SCAN+rVV10 predicts that Ni6ZrHf2Sc3 (C2/m) (remark: doubtful: it includes the strain energy of another functional's geometry) has an enthalpy of mixing ΔH_mix from the P4/mmm end members ScZrNi2 and ScHfNi2 of -0.191 meV per atom. r²SCAN predicts that Sc3HfZr2Ni6 (C2/m) (remark: doubtful: the cell and its end members may not have kept one structure) has an enthalpy of mixing ΔH_mix from the P4/mmm end members ScZrNi2 and ScHfNi2 of -1.735 meV per atom.